First-principles data

formula  symmetry  system  method  result
In2 N3 Ti5  R-3m, rhombohedral  -  r2SCAN+D3(BJ)  N(E) within ~0.4 eV of E<sub>F</sub> 0.494 states/eV per atom
Ga5 In1 N6  C2, monoclinic  (100)-oriented surface, 4.9 Å film  PET-OMat-S+D3(BJ) (machine-learned potential)  specific surface energy 2.04 J/m²
Ag1 Au2  I4<sub>1</sub>/amd, tetragonal  -  SCAN  N(E) within ~0.4 eV of E<sub>F</sub> 0.297 states/eV per atom
Ga1 Ge3 Y5  Cm, monoclinic  -  PBEsol  N(E) within ~0.4 eV of E<sub>F</sub> 0.685 states/eV per atom; mixing enthalpy with respect to C2/m Y<sub>5</sub>Ga<sub>4</sub> and C2/m Y<sub>5</sub>Ge<sub>4</sub> -18.77 meV atom⁻¹